Relaxed structures from a DFT study of C at the Σ3 (110) twist grain boundary in bcc W

They can include metastable forms and reference structures, such as a clean host or a free molecule. Learned potentials proposed many of the starting structures, and made any amorphous part.

A periodic cell (CW156), relaxed in r2SCAN with the first 24 atoms held:
157
Lattice="7.7624 5.4888 0 -7.7624 5.4888 0 3.8812 0 29.2921" pbc="T T T"
W -5.166 3.671 -0.001
W 2.597 3.671 -0.001
W -2.597 4.562 -0.001
W 5.166 4.562 -0.001
W -5.166 6.416 -0.001
W 2.597 6.415 -0.001
W -2.597 7.307 -0.001
W 5.166 7.307 -0.001
W 2.596 1.818 26.904
W 5.167 3.67 26.904
W 2.596 4.563 26.904
W -2.595 6.415 26.904
W 5.167 6.415 26.904
W 2.596 7.307 26.904
W 5.167 9.159 26.904
W 2.596 10.052 26.904
W 0 2.744 26.976
W 0 5.489 26.976
W 7.762 5.489 26.976
W 0 8.233 26.976
W 3.881 2.744 29.216
W -3.881 5.489 29.216
W 3.881 5.489 29.216
W 3.881 8.233 29.216
W 1.286 1.831 2.202
W 3.877 2.746 2.219
W -1.295 3.662 2.202
W 1.286 4.575 2.203
W -3.886 5.49 2.22
W 3.877 5.49 2.22
W -1.295 6.406 2.202
W 6.467 6.406 2.202
W 1.287 7.32 2.202
W 3.877 8.235 2.219
W -1.295 9.15 2.202
W 1.286 10.064 2.201
W -0.009 2.747 4.432
W 2.577 3.665 4.438
W -2.594 4.574 4.439
W 5.169 4.575 4.439
W -0.008 5.492 4.432
W 7.755 5.491 4.432
W -5.185 6.409 4.438
W 2.578 6.409 4.438
W -2.593 7.319 4.439
W 5.169 7.319 4.439
W -0.008 8.236 4.433
W 2.577 9.154 4.438
W 1.28 1.836 6.673
W 3.868 2.75 6.673
W -1.303 3.662 6.672
W 1.279 4.582 6.672
W -3.895 5.493 6.673
W 3.869 5.493 6.675
W -1.305 6.407 6.673
W 6.459 6.407 6.673
W 1.28 7.326 6.674
W 3.868 8.236 6.674
W -1.304 9.151 6.674
W 1.279 10.07 6.673
W -0.013 2.751 8.911
W 2.568 3.669 8.909
W -2.604 4.576 8.905
W 5.162 4.581 8.908
W -0.013 5.494 8.914
W 7.747 5.495 8.915
W -5.196 6.413 8.906
W 2.567 6.409 8.911
W -2.602 7.325 8.904
W 5.161 7.321 8.908
W -0.018 8.239 8.916
W 2.568 9.155 8.911
W 3.85 2.768 11.111
W -1.3 3.656 11.139
W -3.903 5.502 11.122
W 3.863 5.497 11.133
W -1.314 6.412 11.134
W 6.458 6.408 11.147
W 3.856 8.228 11.119
W 1.272 10.069 11.146
W 1.271 1.838 11.151
W 6.453 3.667 11.152
W 1.266 4.586 11.156
W 1.267 7.321 11.154
W -2.676 4.453 13.273
W -2.631 7.337 13.319
W 2.575 0.937 13.355
W -0.017 2.758 13.44
W 2.584 3.685 13.362
W 5.157 4.583 13.366
W 7.756 5.499 13.441
W 2.581 6.423 13.366
W 5.156 7.278 13.365
W 0.001 8.284 13.439
W 2.567 9.149 13.361
W -0.032 5.528 13.45
C -1.943 5.848 14.564
W 3.877 2.798 15.689
W -3.852 5.529 15.677
W 3.884 5.499 15.687
W 3.894 8.246 15.689
W 1.297 0.931 15.76
W 1.311 3.658 15.766
W 6.482 4.581 15.761
W 1.303 6.422 15.773
W -1.253 7.337 15.807
W 6.484 7.277 15.762
W 1.296 9.172 15.764
W -1.209 4.452 15.852
W 2.61 1.832 17.974
W 0.022 2.738 18.01
W -2.584 3.655 17.989
W 5.187 3.665 17.976
W 2.607 4.581 17.983
W 0.018 5.501 18.006
W 7.777 5.497 17.994
W -2.569 6.411 17.993
W 5.183 6.407 17.982
W 2.608 7.328 17.976
W 0.028 8.255 18.018
W 2.611 10.075 17.972
W 3.895 2.749 20.213
W 1.309 3.664 20.219
W -1.28 4.576 20.225
W 6.479 4.581 20.223
W -3.871 5.493 20.215
W 3.893 5.494 20.215
W 1.309 6.41 20.225
W 9.072 6.408 20.221
W -1.281 7.324 20.226
W 6.48 7.32 20.222
W 3.89 8.238 20.219
W 1.309 9.156 20.221
W 2.595 1.832 22.459
W 0.009 2.747 22.466
W 5.184 3.666 22.46
W 2.596 4.576 22.46
W 0.01 5.492 22.466
W 7.771 5.492 22.464
W -2.578 6.411 22.459
W 5.184 6.41 22.46
W 2.595 7.32 22.46
W 0.009 8.238 22.466
W 5.184 9.153 22.461
W 2.596 10.066 22.462
W 3.885 2.746 24.681
W 1.294 3.661 24.698
W -1.287 4.576 24.698
W 6.476 4.577 24.698
W -3.877 5.491 24.682
W 3.885 5.49 24.681
W 1.294 6.406 24.698
W 9.057 6.405 24.699
W -1.286 7.32 24.698
W 6.476 7.32 24.698
W 3.886 8.234 24.683
W 1.295 9.15 24.699

A periodic cell (CW156), relaxed in r2SCAN with the first 24 atoms held:
157
Lattice="7.7624 5.4888 0 -7.7624 5.4888 0 3.8812 0 29.2921" pbc="T T T"
W -5.166 3.671 -0.001
W 2.597 3.671 -0.001
W -2.597 4.562 -0.001
W 5.166 4.562 -0.001
W -5.166 6.416 -0.001
W 2.597 6.415 -0.001
W -2.597 7.307 -0.001
W 5.166 7.307 -0.001
W 2.596 1.818 26.904
W 5.167 3.67 26.904
W 2.596 4.563 26.904
W -2.595 6.415 26.904
W 5.167 6.415 26.904
W 2.596 7.307 26.904
W 5.167 9.159 26.904
W 2.596 10.052 26.904
W 0 2.744 26.976
W 0 5.489 26.976
W 7.762 5.489 26.976
W 0 8.233 26.976
W 3.881 2.744 29.216
W -3.881 5.489 29.216
W 3.881 5.489 29.216
W 3.881 8.233 29.216
W 1.29 1.829 2.204
W 3.881 2.744 2.222
W -1.291 3.661 2.203
W 1.291 4.574 2.204
W -3.881 5.489 2.222
W 3.881 5.489 2.22
W -1.291 6.405 2.204
W 6.471 6.405 2.204
W 1.291 7.319 2.204
W 3.881 8.234 2.222
W -1.291 9.149 2.204
W 1.291 10.063 2.204
W 0 2.745 4.435
W 2.586 3.661 4.44
W -2.586 4.573 4.442
W 5.177 4.572 4.442
W 0 5.49 4.435
W 7.763 5.488 4.435
W -5.176 6.406 4.442
W 2.585 6.407 4.442
W -2.585 7.316 4.442
W 5.176 7.318 4.441
W 0 8.234 4.436
W 2.585 9.151 4.442
W 1.293 1.831 6.675
W 3.882 2.745 6.68
W -1.293 3.66 6.676
W 1.292 4.58 6.676
W -3.881 5.49 6.683
W 3.881 5.49 6.676
W -1.293 6.404 6.682
W 6.47 6.4 6.676
W 1.293 7.326 6.68
W 3.88 8.236 6.68
W -1.293 9.143 6.681
W 1.293 10.065 6.681
W 0 2.746 8.895
W 2.587 3.666 8.903
W -2.588 4.575 8.919
W 5.175 4.566 8.914
W 0.001 5.498 8.915
W 7.761 5.484 8.915
W -5.175 6.407 8.92
W 2.587 6.415 8.914
W -2.59 7.309 8.926
W 5.176 7.315 8.903
W 0 8.235 8.932
W 2.589 9.161 8.926
W 1.274 1.853 11.111
W 3.865 2.758 11.145
W -1.274 3.639 11.111
W 1.291 4.595 11.14
W 3.881 5.491 11.122
W 6.472 6.387 11.14
W 3.897 8.225 11.144
W 6.463 3.637 11.159
W -3.881 5.491 11.195
W -1.283 6.388 11.173
W 1.3 7.345 11.159
W 1.282 10.083 11.173
W 2.324 1.196 13.441
W 2.608 3.785 13.354
W -2.323 4.301 13.44
W 5.167 4.528 13.371
C -3.882 5.491 13.429
W 0.055 5.524 13.441
W 7.708 5.456 13.442
W 2.596 6.456 13.371
W 5.155 7.2 13.353
W -2.63 7.269 13.37
W 2.631 9.203 13.37
W 0 2.746 13.459
W 0 8.234 13.451
W -3.881 5.488 15.637
W 3.878 2.755 15.7
W 3.881 5.488 15.696
W 3.882 8.22 15.7
W 1.238 0.897 15.817
W 1.301 3.639 15.754
W -1.239 4.586 15.817
W 6.469 4.565 15.773
W 1.294 6.407 15.773
W -1.286 7.317 15.752
W 6.46 7.333 15.753
W 1.286 9.144 15.751
W 2.595 1.821 17.978
W 0 2.742 18
W -2.595 3.664 17.978
W 5.171 3.657 17.975
W 2.591 4.571 17.975
W 0.007 5.493 18.002
W 7.755 5.481 18.002
W -2.594 6.404 17.965
W 5.171 6.404 17.975
W 2.592 7.317 17.975
W 0 8.231 17.995
W 2.594 10.06 17.965
W 3.881 2.742 20.209
W 1.295 3.657 20.214
W -1.297 4.573 20.216
W 6.466 4.571 20.218
W -3.882 5.487 20.209
W 3.881 5.487 20.212
W 1.296 6.403 20.218
W 9.059 6.401 20.216
W -1.295 7.315 20.217
W 6.467 7.317 20.215
W 3.88 8.232 20.209
W 1.294 9.148 20.216
W 2.587 1.827 22.457
W 0 2.743 22.462
W 5.176 3.66 22.458
W 2.587 4.571 22.458
W 0.001 5.487 22.463
W 7.762 5.488 22.463
W -2.587 6.405 22.455
W 5.175 6.405 22.457
W 2.587 7.316 22.458
W 0 8.232 22.461
W 5.176 9.149 22.457
W 2.587 10.06 22.456
W 3.881 2.743 24.679
W 1.29 3.658 24.697
W -1.291 4.573 24.696
W 6.471 4.573 24.695
W -3.882 5.488 24.679
W 3.881 5.488 24.679
W 1.29 6.403 24.696
W 9.052 6.403 24.696
W -1.291 7.318 24.696
W 6.471 7.318 24.697
W 3.881 8.232 24.68
W 1.29 9.147 24.697

A periodic cell (CW156), relaxed in r2SCAN with the first 24 atoms held:
157
Lattice="7.7624 5.4888 0 -7.7624 5.4888 0 3.8812 0 29.2921" pbc="T T T"
W -5.166 3.671 -0.001
W 2.597 3.671 -0.001
W -2.597 4.562 -0.001
W 5.166 4.562 -0.001
W -5.166 6.416 -0.001
W 2.597 6.415 -0.001
W -2.597 7.307 -0.001
W 5.166 7.307 -0.001
W 2.596 1.818 26.904
W 5.167 3.67 26.904
W 2.596 4.563 26.904
W -2.595 6.415 26.904
W 5.167 6.415 26.904
W 2.596 7.307 26.904
W 5.167 9.159 26.904
W 2.596 10.052 26.904
W 0 2.744 26.976
W 0 5.489 26.976
W 7.762 5.489 26.976
W 0 8.233 26.976
W 3.881 2.744 29.216
W -3.881 5.489 29.216
W 3.881 5.489 29.216
W 3.881 8.233 29.216
W 1.29 1.83 2.204
W 3.88 2.745 2.222
W -1.291 3.661 2.204
W 1.29 4.574 2.204
W -3.882 5.489 2.221
W 3.88 5.489 2.221
W -1.291 6.405 2.204
W 6.471 6.405 2.204
W 1.29 7.318 2.204
W 3.88 8.234 2.221
W -1.291 9.149 2.204
W 1.29 10.063 2.204
W -0.001 2.745 4.436
W 2.585 3.662 4.442
W -2.586 4.572 4.442
W 5.176 4.573 4.443
W -0.001 5.489 4.437
W 7.762 5.489 4.436
W -5.178 6.407 4.442
W 2.584 6.407 4.442
W -2.586 7.317 4.442
W 5.176 7.317 4.441
W -0.001 8.234 4.436
W 2.585 9.151 4.441
W 1.29 1.834 6.676
W 3.88 2.746 6.679
W -1.293 3.658 6.678
W 1.291 4.577 6.679
W -3.883 5.49 6.678
W 3.88 5.49 6.678
W -1.293 6.403 6.68
W 6.47 6.403 6.678
W 1.29 7.323 6.677
W 3.88 8.235 6.679
W -1.293 9.146 6.677
W 1.29 10.066 6.677
W -0.001 2.747 8.922
W 2.584 3.663 8.915
W -2.585 4.576 8.916
W 5.178 4.574 8.914
W -0.002 5.491 8.922
W 7.76 5.491 8.918
W -5.181 6.407 8.914
W 2.582 6.405 8.915
W -2.588 7.318 8.915
W 5.176 7.32 8.917
W -0.003 8.234 8.922
W 2.583 9.15 8.917
W 3.88 2.747 11.134
W -3.89 5.497 11.127
W 3.887 5.486 11.127
W 3.88 8.236 11.131
W 1.288 1.831 11.153
W -1.287 3.668 11.151
W 6.471 3.662 11.153
W 1.285 4.573 11.164
W -1.289 6.409 11.164
W 6.471 6.409 11.155
W 1.283 7.313 11.151
W 1.288 10.062 11.155
W -2.645 4.592 13.31
W 2.641 6.391 13.31
W 2.587 0.924 13.354
W -0.001 2.733 13.43
W 2.594 3.659 13.376
W 5.172 4.571 13.354
W 7.761 5.49 13.435
W -2.596 7.324 13.376
W 5.181 7.339 13.375
W -0.001 8.247 13.43
W 2.577 9.134 13.375
W -0.001 5.49 13.49
W 3.878 2.744 15.681
W -1.564 4.287 15.682
W -3.942 5.525 15.687
C -0.003 5.486 15.7
W 3.936 5.452 15.688
W 1.559 6.685 15.685
W 3.878 8.234 15.665
W 1.286 0.962 15.756
W 1.249 3.714 15.757
W 6.471 4.521 15.756
W 6.489 7.192 15.775
W -1.255 7.258 15.757
W 1.268 9.27 15.776
W -0.002 5.488 17.932
W 2.579 1.855 17.97
W -0.016 2.734 17.983
W -2.608 3.635 18.017
W 5.179 3.632 17.97
W 2.597 4.593 17.955
W 7.76 5.488 18.007
W -2.601 6.383 17.956
W 5.17 6.383 17.988
W 2.605 7.342 18.018
W 0.012 8.242 17.984
W 2.589 10.082 17.987
W 3.879 2.744 20.199
W 1.289 3.668 20.206
W -1.293 4.572 20.212
W 6.468 4.565 20.216
W -3.885 5.494 20.216
W 3.881 5.481 20.216
W 1.29 6.404 20.212
W 9.053 6.411 20.216
W -1.293 7.307 20.206
W 6.468 7.313 20.227
W 3.879 8.232 20.235
W 1.291 9.151 20.227
W 2.585 1.83 22.454
W 0 2.745 22.46
W 5.176 3.658 22.453
W 2.584 4.571 22.452
W -0.001 5.488 22.457
W 7.762 5.489 22.464
W -2.586 6.406 22.451
W 5.175 6.403 22.457
W 2.584 7.314 22.458
W -0.002 8.231 22.459
W 5.176 9.152 22.458
W 2.585 10.063 22.457
W 3.88 2.744 24.678
W 1.29 3.659 24.696
W -1.291 4.574 24.696
W 6.471 4.573 24.695
W -3.882 5.489 24.68
W 3.88 5.487 24.68
W 1.289 6.402 24.696
W 9.052 6.403 24.696
W -1.291 7.318 24.695
W 6.472 7.319 24.697
W 3.881 8.232 24.68
W 1.289 9.147 24.697

A periodic cell (CW156), relaxed in r2SCAN with the first 24 atoms held:
157
Lattice="7.7624 5.4888 0 -7.7624 5.4888 0 3.8812 0 29.2921" pbc="T T T"
W -5.166 3.671 -0.001
W 2.597 3.671 -0.001
W -2.597 4.562 -0.001
W 5.166 4.562 -0.001
W -5.166 6.416 -0.001
W 2.597 6.415 -0.001
W -2.597 7.307 -0.001
W 5.166 7.307 -0.001
W 2.596 1.818 26.904
W 5.167 3.67 26.904
W 2.596 4.563 26.904
W -2.595 6.415 26.904
W 5.167 6.415 26.904
W 2.596 7.307 26.904
W 5.167 9.159 26.904
W 2.596 10.052 26.904
W 0 2.744 26.976
W 0 5.489 26.976
W 7.762 5.489 26.976
W 0 8.233 26.976
W 3.881 2.744 29.216
W -3.881 5.489 29.216
W 3.881 5.489 29.216
W 3.881 8.233 29.216
W 1.28 1.865 2.202
W 3.87 2.781 2.219
W -1.301 3.696 2.202
W 1.28 4.61 2.202
W -3.892 5.525 2.218
W 3.87 5.525 2.218
W -1.302 6.44 2.202
W 6.461 6.441 2.201
W 1.28 7.354 2.201
W 3.871 8.269 2.219
W -1.301 9.185 2.201
W 1.28 10.099 2.202
W -0.018 2.811 4.431
W 2.566 3.73 4.437
W -2.604 4.64 4.438
W 5.158 4.64 4.436
W -0.019 5.554 4.431
W 7.744 5.556 4.43
W -5.195 6.474 4.437
W 2.567 6.475 4.436
W -2.605 7.384 4.437
W 5.158 7.385 4.437
W -0.018 8.299 4.43
W 2.567 9.219 4.436
W 1.264 1.933 6.67
W 3.851 2.847 6.671
W -1.32 3.758 6.675
W 1.264 4.676 6.67
W -3.91 5.591 6.673
W 3.85 5.593 6.67
W -1.321 6.502 6.674
W 6.441 6.505 6.672
W 1.265 7.421 6.668
W 3.853 8.337 6.673
W -1.321 9.248 6.669
W 1.265 10.167 6.669
W 2.554 1.053 8.909
W -0.036 2.88 8.916
W 2.548 3.796 8.91
W -2.622 4.704 8.912
W 5.131 4.711 8.896
W -0.037 5.621 8.914
W 7.727 5.629 8.904
W 2.553 6.538 8.909
W -2.626 7.449 8.9
W 5.138 7.454 8.91
W -0.037 8.369 8.898
W 2.553 9.284 8.909
W 1.254 1.995 11.146
W 3.832 2.915 11.134
W 6.397 3.84 11.083
W -3.917 5.656 11.135
W 3.828 5.663 11.142
W -1.334 6.564 11.139
W 6.427 6.567 11.14
W 1.249 7.486 11.121
W 3.839 8.399 11.145
W 1.257 10.238 11.129
W -1.331 3.816 11.15
W 1.249 4.738 11.159
W -0.106 8.485 13.248
W 2.566 1.136 13.376
W -0.033 2.871 13.409
W 2.561 3.88 13.381
W -2.619 4.737 13.384
W 5.121 4.763 13.356
W -0.062 5.595 13.417
W 7.728 5.663 13.397
W 2.527 6.659 13.398
W -2.631 7.497 13.361
W 5.127 7.491 13.382
W 2.583 9.412 13.374
C 0.658 7.243 14.577
W 1.288 0.755 15.739
W 3.891 2.638 15.705
W 6.477 4.414 15.725
W -3.878 5.384 15.713
W 3.927 5.366 15.724
W -1.25 7.132 15.716
W 6.475 7.145 15.746
W 3.893 8.13 15.73
W 1.286 8.969 15.739
W 1.3 3.457 15.75
W -1.276 4.393 15.767
W 1.403 6.078 15.966
W 2.603 1.703 17.975
W 0.01 2.599 17.995
W -2.58 3.536 17.983
W 5.199 3.523 17.965
W 2.628 4.423 18.019
W -0.01 5.331 18.034
W 7.778 5.345 17.974
W -2.579 6.282 17.975
W 5.194 6.277 17.984
W 2.617 7.209 18.019
W 0.02 8.089 17.997
W 2.601 9.947 17.978
W 3.897 2.638 20.22
W 1.305 3.553 20.228
W -1.291 4.47 20.23
W 6.483 4.47 20.212
W -3.872 5.392 20.215
W 3.898 5.386 20.22
W 1.307 6.3 20.238
W 9.067 6.302 20.218
W -1.284 7.218 20.219
W 6.481 7.214 20.218
W 3.895 8.139 20.225
W 1.304 9.051 20.224
W 2.594 1.759 22.458
W 0.007 2.676 22.467
W 5.184 3.594 22.46
W 2.595 4.503 22.463
W 0.006 5.421 22.47
W 7.77 5.422 22.464
W -2.579 6.339 22.463
W 5.185 6.338 22.462
W 2.595 7.25 22.463
W 0.007 8.168 22.466
W 5.182 9.083 22.463
W 2.593 9.995 22.46
W 3.884 2.709 24.683
W 1.294 3.623 24.7
W -1.287 4.539 24.701
W 6.475 4.539 24.698
W -3.878 5.453 24.682
W 3.885 5.453 24.682
W 1.293 6.368 24.699
W 9.056 6.368 24.699
W -1.288 7.284 24.699
W 6.475 7.283 24.698
W 3.884 8.198 24.683
W 1.293 9.113 24.698

A periodic cell (CW156), relaxed in r2SCAN with the first 24 atoms held:
157
Lattice="7.7624 5.4888 0 -7.7624 5.4888 0 3.8812 0 29.2921" pbc="T T T"
W -5.166 3.671 -0.001
W 2.597 3.671 -0.001
W -2.597 4.562 -0.001
W 5.166 4.562 -0.001
W -5.166 6.416 -0.001
W 2.597 6.415 -0.001
W -2.597 7.307 -0.001
W 5.166 7.307 -0.001
W 2.596 1.818 26.904
W 5.167 3.67 26.904
W 2.596 4.563 26.904
W -2.595 6.415 26.904
W 5.167 6.415 26.904
W 2.596 7.307 26.904
W 5.167 9.159 26.904
W 2.596 10.052 26.904
W 0 2.744 26.976
W 0 5.489 26.976
W 7.762 5.489 26.976
W 0 8.233 26.976
W 3.881 2.744 29.216
W -3.881 5.489 29.216
W 3.881 5.489 29.216
W 3.881 8.233 29.216
W 1.294 1.864 2.202
W 3.884 2.78 2.219
W -1.287 3.695 2.201
W 1.294 4.609 2.202
W -3.878 5.524 2.219
W 3.885 5.524 2.218
W -1.287 6.439 2.201
W 6.475 6.44 2.201
W 1.294 7.353 2.202
W 3.884 8.268 2.219
W -1.287 9.184 2.201
W 1.294 10.098 2.203
W 0.009 2.809 4.431
W 2.594 3.728 4.436
W -2.577 4.638 4.438
W 5.186 4.639 4.437
W 0.008 5.553 4.431
W 7.772 5.553 4.431
W -5.168 6.472 4.437
W 2.594 6.473 4.437
W -2.576 7.383 4.437
W 5.186 7.382 4.437
W 0.009 8.298 4.431
W 2.595 9.217 4.437
W 1.304 1.93 6.669
W 3.892 2.844 6.668
W -1.28 3.754 6.674
W 1.304 4.674 6.668
W -3.869 5.587 6.672
W 3.893 5.59 6.671
W -1.278 6.499 6.67
W 6.483 6.501 6.674
W 1.306 7.419 6.67
W 3.893 8.332 6.674
W -1.278 9.246 6.671
W 1.306 10.163 6.672
W 2.602 1.046 8.911
W 0.016 2.872 8.914
W 2.595 3.794 8.9
W -2.57 4.7 8.905
W 5.193 4.709 8.901
W 0.02 5.613 8.904
W 7.784 5.625 8.909
W 2.605 6.538 8.912
W -2.567 7.45 8.891
W 5.193 7.449 8.911
W 0.024 8.366 8.908
W 2.607 9.282 8.917
W 3.877 2.932 11.093
W -1.275 3.804 11.148
W 6.515 3.841 11.107
W 1.308 4.725 11.146
W -3.854 5.661 11.13
W 3.899 5.663 11.133
W -1.257 6.544 11.106
W 1.319 7.473 11.144
W 1.308 1.978 11.152
W 6.491 6.561 11.15
W 3.904 8.405 11.153
W 1.323 10.225 11.162
W -2.472 7.671 13.158
W 2.639 1.13 13.41
W 0.01 2.874 13.415
W 2.614 3.868 13.358
W -2.588 4.782 13.386
W 5.188 4.805 13.375
W 0.018 5.617 13.399
W 7.781 5.621 13.422
W 2.604 6.605 13.381
W 5.176 7.506 13.387
W 0.054 8.381 13.405
W 2.603 9.338 13.4
C -3.216 6.509 14.549
W 3.828 2.666 15.71
W 1.269 3.526 15.742
W 6.448 4.384 15.746
W 3.854 5.389 15.719
W 1.253 6.263 15.743
W -1.349 7.093 15.729
W 3.855 8.087 15.733
W 1.257 0.767 15.765
W -1.292 4.339 15.753
W 6.453 7.127 15.752
W 1.246 8.989 15.769
W -3.979 5.265 15.879
W 2.557 1.701 17.988
W -0.028 2.607 17.993
W 5.139 3.524 17.969
W 2.558 4.449 17.976
W 7.721 5.349 17.993
W -0.034 5.354 17.983
W -2.624 6.265 18.006
W 5.143 6.267 17.982
W 2.555 7.186 17.986
W -0.046 8.089 17.986
W 5.148 9.002 17.999
W 2.523 9.913 18.043
W 3.852 2.643 20.214
W 1.265 3.558 20.218
W -1.318 4.469 20.22
W 6.439 4.469 20.22
W -3.91 5.383 20.231
W 3.852 5.383 20.213
W 1.264 6.298 20.22
W 9.025 6.303 20.229
W -1.319 7.216 20.22
W 6.444 7.211 20.22
W 3.854 8.124 20.225
W 1.257 9.041 20.233
W 2.568 1.76 22.459
W -0.018 2.676 22.465
W 5.157 3.594 22.461
W 2.568 4.503 22.459
W -0.018 5.419 22.465
W 7.742 5.42 22.468
W -2.605 6.337 22.462
W 5.157 6.337 22.462
W 2.566 7.245 22.46
W -0.022 8.162 22.469
W 5.159 9.08 22.462
W 2.566 9.991 22.464
W 3.87 2.708 24.682
W 1.28 3.623 24.699
W -1.301 4.537 24.698
W 6.46 4.538 24.698
W -3.891 5.452 24.683
W 3.871 5.452 24.682
W 1.28 6.366 24.699
W 9.042 6.367 24.7
W -1.302 7.282 24.699
W 6.462 7.282 24.698
W 3.871 8.196 24.683
W 1.279 9.111 24.701

A periodic cell (CW156), relaxed in r2SCAN with the first 24 atoms held:
157
Lattice="7.7624 5.4888 0 -7.7624 5.4888 0 3.8812 0 29.2921" pbc="T T T"
W -5.166 3.671 -0.001
W 2.597 3.671 -0.001
W -2.597 4.562 -0.001
W 5.166 4.562 -0.001
W -5.166 6.416 -0.001
W 2.597 6.415 -0.001
W -2.597 7.307 -0.001
W 5.166 7.307 -0.001
W 2.596 1.818 26.904
W 5.167 3.67 26.904
W 2.596 4.563 26.904
W -2.595 6.415 26.904
W 5.167 6.415 26.904
W 2.596 7.307 26.904
W 5.167 9.159 26.904
W 2.596 10.052 26.904
W 0 2.744 26.976
W 0 5.489 26.976
W 7.762 5.489 26.976
W 0 8.233 26.976
W 3.881 2.744 29.216
W -3.881 5.489 29.216
W 3.881 5.489 29.216
W 3.881 8.233 29.216
W 1.285 1.817 2.201
W 3.876 2.733 2.218
W -1.296 3.649 2.202
W 1.286 4.561 2.2
W -3.887 5.477 2.218
W 3.876 5.477 2.218
W -1.296 6.393 2.202
W 6.466 6.393 2.202
W 1.285 7.306 2.201
W 3.876 8.221 2.218
W -1.296 9.138 2.202
W 1.285 10.051 2.2
W -0.01 2.724 4.43
W 2.575 3.64 4.436
W -2.596 4.55 4.436
W 5.166 4.55 4.437
W -0.011 5.469 4.431
W 7.752 5.468 4.431
W -5.188 6.384 4.436
W 2.574 6.384 4.436
W -2.596 7.294 4.437
W 5.166 7.295 4.437
W -0.01 8.213 4.431
W 2.575 9.129 4.436
W 1.276 1.801 6.67
W 3.866 2.712 6.67
W -1.308 3.626 6.67
W 1.276 4.546 6.671
W -3.896 5.457 6.67
W 3.865 5.457 6.672
W -1.307 6.371 6.669
W 6.454 6.37 6.669
W 1.276 7.29 6.671
W 3.865 8.2 6.669
W -1.308 9.114 6.67
W 1.276 10.033 6.67
W -0.024 2.705 8.904
W 2.564 3.62 8.904
W -2.607 4.531 8.904
W 5.153 4.531 8.905
W -0.021 5.449 8.911
W 7.74 5.446 8.907
W -5.196 6.363 8.899
W 2.564 6.365 8.906
W -2.607 7.275 8.909
W 5.152 7.276 8.907
W -0.021 8.19 8.912
W 2.564 9.107 8.904
W 1.264 1.781 11.121
W 3.857 2.69 11.126
W -1.317 3.616 11.139
W 6.443 3.608 11.141
W 1.268 4.529 11.14
W -3.9 5.425 11.122
W 3.85 5.43 11.13
W -1.315 6.357 11.149
W 6.44 6.354 11.127
W 1.266 7.269 11.15
W 3.853 8.178 11.131
W 1.267 10.007 11.134
W 2.595 0.844 13.292
W 5.128 4.499 13.345
W 5.125 7.245 13.343
W -0.056 2.724 13.355
W 2.558 3.581 13.365
W -2.636 4.497 13.37
W 7.715 5.439 13.379
W -0.026 5.466 13.423
W 2.566 6.341 13.37
W -2.608 7.241 13.361
W -0.029 8.207 13.423
W 2.557 9.083 13.383
W 1.178 1.335 15.433
W 3.892 2.835 15.672
W 1.268 3.905 15.737
W -1.317 4.692 15.734
W 6.467 4.678 15.722
W -3.94 5.564 15.706
W 3.875 5.553 15.681
W 6.415 7.45 15.722
W 3.861 8.292 15.698
W 1.276 6.568 15.752
W -1.295 7.416 15.75
W 1.274 9.305 15.779
C 9.675 5.615 16.781
W 2.587 1.876 17.926
W 7.802 5.568 17.944
W 0.009 2.831 17.953
W -2.544 3.71 17.985
W 5.181 3.719 17.961
W 2.6 4.638 17.971
W 0.006 5.572 17.986
W -2.58 6.464 17.979
W 5.187 6.46 17.967
W 2.605 7.342 17.986
W 0.006 8.301 17.997
W 2.714 9.963 18.175
W 3.894 2.788 20.205
W 1.311 3.691 20.197
W -1.27 4.611 20.222
W 6.482 4.618 20.21
W 3.899 5.521 20.208
W 1.304 6.437 20.223
W 9.076 6.439 20.216
W 6.494 7.349 20.204
W -1.285 7.362 20.221
W 3.92 8.241 20.249
W -3.846 5.541 20.251
W 1.291 9.171 20.253
W 2.597 1.855 22.458
W 0.015 2.767 22.458
W 5.186 3.688 22.456
W 2.599 4.595 22.456
W 0.015 5.51 22.464
W 7.772 5.514 22.463
W -2.571 6.436 22.466
W 5.194 6.424 22.461
W 2.599 7.336 22.464
W 0.005 8.256 22.473
W 5.195 9.172 22.461
W 2.601 10.082 22.473
W 3.887 2.757 24.68
W 1.297 3.67 24.697
W -1.283 4.586 24.699
W 6.478 4.587 24.698
W -3.874 5.501 24.684
W 3.887 5.5 24.68
W 1.297 6.414 24.699
W 9.059 6.417 24.697
W -1.284 7.331 24.699
W 6.48 7.331 24.697
W 3.889 8.243 24.683
W 1.296 9.16 24.701
